Computed values

ordered Sn₀.₁₂₅Si₀.₈₇₅ (P-43m)
functional: GFN1-xTB (tight binding)
mixing enthalpy (reference states: Sn and Si, both in space group Fd-3m): 32.49 meV per atom